First-principles data

Calculations on RbBaPaS4 (space group I4mm) with r²SCAN+rVV10 yield a first-neighbor distance r(Pa–S) of 2.55 Å, a first-neighbor distance r(Ba–S) of 3.11 Å and a first-neighbor distance r(Rb–S) of 3.17 Å.

Calculations on Sr₂(BO₃)Br (space group No. 164) with DFT-r2SCAN yield a first-neighbor distance r(B–O) of 1.38 Å, a first-neighbor distance r(Sr–O) of 2.40 Å and a first-neighbor distance r(Sr–Br) of 3.21 Å.

With r²SCAN+rVV10, we obtain for Ba₂HgBi₂ (space group No. 36) a first-neighbor distance r(Hg–Bi) of 3.00 Å and a first-neighbor distance r(Ba–Bi) of 3.44 Å.

With r²SCAN+rVV10, we obtain for Hg₃USe₂Cl₆ (space group No. 12) a first-neighbor distance r(Hg–Se) of 2.53 Å and a first-neighbor distance r(U–Cl) of 2.61 Å.

With DFT-r2SCAN, we obtain for NdV2O6(IO3) (space group Pbcm) a first-neighbor distance r(V–O) of 1.63 Å, a first-neighbor distance r(I–O) of 1.79 Å and a first-neighbor distance r(Nd–O) of 2.40 Å.

Calculations on Ca2Pt4AlSi3 (space group P-4m2) with DFT-r2SCAN yield a first-neighbor distance r(Pt–Si) of 2.38 Å, a first-neighbor distance r(Pt–Al) of 2.49 Å and a first-neighbor distance r(Ca–Pt) of 3.16 Å.

With DFT-r2SCAN, we obtain for ZrRh₄In₃ (space group No. 139) a first-neighbor distance r(Rh–In) of 2.79 Å and a first-neighbor distance r(Zr–Rh) of 2.79 Å.

With DFT-r2SCAN, we obtain for EuCoOS (space group P63mc) a first-neighbor distance r(Co–O) of 1.88 Å, a first-neighbor distance r(Eu–O) of 2.33 Å and a first-neighbor distance r(Co–S) of 2.34 Å.

Calculations on Mn₃Sn₃Te₂O₁₆ (space group No. 8) with r²SCAN+U yield a first-neighbor distance r(Te–O) of 1.91 Å, a first-neighbor distance r(Mn–O) of 1.93 Å and a first-neighbor distance r(Sn–O) of 1.98 Å.

Calculations on Rb₂AmCl₆ (space group No. 87) with r²SCAN+rVV10 yield a first-neighbor distance r(Am–Cl) of 2.56 Å and a first-neighbor distance r(Rb–Cl) of 3.40 Å.

With r²SCAN+rVV10, we obtain for NH4AlI4 (space group I41/a) a first-neighbor distance r(N–H) of 1.03 Å and a first-neighbor distance r(Al–I) of 2.55 Å.

With DFT-r2SCAN, we obtain for Rb₂LiInH₆ (space group No. 225) a first-neighbor distance r(In–H) of 1.98 Å, a first-neighbor distance r(Li–H) of 2.19 Å and a first-neighbor distance r(Rb–H) of 2.95 Å.

Calculations on RhRuF6 (space group P312) with DFT-r2SCAN yield a first-neighbor distance r(Ru–F) of 1.99 Å and a first-neighbor distance r(Rh–F) of 2.00 Å.

Calculations on Sr₆Bi₃O (space group No. 36) with r²SCAN+rVV10 yield a first-neighbor distance r(Sr–O) of 2.39 Å and a first-neighbor distance r(Sr–Bi) of 3.28 Å.

With DFT-r2SCAN, we obtain for Zr2GaAl5 (space group Pbam) an Al–Al nearest-neighbor distance of 2.87 Å and a first-neighbor distance r(Zr–Ga) of 2.87 Å.

With r²SCAN+rVV10, we obtain for Rb₃Tl₂PaSe₆ (space group No. 12) a first-neighbor distance r(Pa–Se) of 2.79 Å, a first-neighbor distance r(Tl–Se) of 3.02 Å and a first-neighbor distance r(Rb–Se) of 3.36 Å.

With DFT-r2SCAN, we obtain for Y₃RuSi₃ (space group No. 62) a first-neighbor distance r(Ru–Si) of 2.45 Å, a Si–Si nearest-neighbor distance of 2.54 Å and a first-neighbor distance r(Y–Si) of 2.84 Å.

Calculations on ScHfIr₄Si₂ (space group No. 38) with DFT-r2SCAN yield a first-neighbor distance r(Ir–Si) of 2.43 Å, a first-neighbor distance r(Hf–Si) of 2.71 Å and a first-neighbor distance r(Sc–Si) of 2.73 Å.

Calculations on VMo₄Si₃ (space group No. 140) with DFT-r2SCAN yield a Si–Si nearest-neighbor distance of 2.40 Å, a V–V nearest-neighbor distance of 2.40 Å, a first-neighbor distance r(V–Si) of 2.51 Å and a first-neighbor distance r(Mo–Si) of 2.55 Å.

Calculations on Rb₃La₂AcSe₆ (space group No. 12) with r²SCAN+rVV10 yield a first-neighbor distance r(La–Se) of 3.04 Å, a first-neighbor distance r(Ac–Se) of 3.11 Å and a first-neighbor distance r(Rb–Se) of 3.43 Å.

Calculations on NaTlCl3 (space group R3) with r²SCAN+rVV10 yield a first-neighbor distance r(Tl–Cl) of 2.60 Å and a first-neighbor distance r(Na–Cl) of 2.72 Å.

With DFT-r2SCAN, we obtain for Cu₃SbF₁₂ (space group No. 229) a first-neighbor distance r(Sb–F) of 1.88 Å and a first-neighbor distance r(Cu–F) of 1.94 Å.

With DFT-r2SCAN, we obtain for Y₂CTe (space group No. 160) a first-neighbor distance r(Y–C) of 2.56 Å and a first-neighbor distance r(Y–Te) of 3.13 Å.

Calculations on CuMnAsO6 (space group P-31c) with r²SCAN+U yield a first-neighbor distance r(As–O) of 1.83 Å, a first-neighbor distance r(Mn–O) of 1.87 Å and a first-neighbor distance r(Cu–O) of 2.05 Å.